| compound | symmetry | system | experiment | theory | result |
|---|---|---|---|---|---|
| Rb₃AgI₄ | Cmmm, no. 65 | - | - | SOGGA11-X | calculated minimum vertical band gap 5.291 eV |
| LuSi₂TaO₈ | I-4m2, no. 119 | - | - | LAK | calculated minimum vertical band gap 4.282 eV |
| HgZn₄Se₂Te₃ | R3m, no. 160 | - | - | HISS | calculated minimum vertical band gap 0.969 eV |
| HgCd4Se2Te3 | R3m | - | - | HISS | calculated minimum vertical band gap 1.067 eV; direction-averaged hole mass m_h (harmonic mean) 0.231 m_e |
| K₄H₄TeSSe₂ | Cm, no. 8 | - | - | HSE06 | calculated minimum vertical band gap 3.731 eV; direction-averaged hole mass m_h (harmonic mean) 1.013 m_e |
| Al2B4N5Sb | R3 | on the lattice of Al2B4N5As | - | HSE06 | calculated minimum vertical band gap 3.738 eV |
| Si7Ge9 | P3m1 | - | - | AK13 | calculated minimum vertical band gap 1.040 eV |
| pyrite FeS₂ | - | at a pressure of 10 GPa | - | DSH | calculated minimum vertical band gap 2.632 eV |
| c-Zr₃N₄ | I-43d, no. 220 | - | band gap = 1.6 eV (cubic Th3P4 type, direct; spectroscopy combined with theory, soft X-ray spectroscopy) | DD-RSH-CAM | calculated minimum vertical band gap 1.536 eV |
| Al₅P₂As₃ | I-4m2, no. 119 | constrained to the Ga₅P₂As₃ lattice | - | LDA | calculated minimum vertical band gap 1.359 eV |
| KMg4SbBi2 | P4/mmm | +2.4% uniaxial strain along [001] | - | HSE06 | calculated minimum vertical band gap 1.355 eV; strain energy per atom 1.771 meV per atom; tension-positive uniaxial stress 0.731 GPa |
| NbGaBr₆ | R-3, no. 148 | - | - | DD-RSH-CAM | calculated minimum vertical band gap 1.500 eV |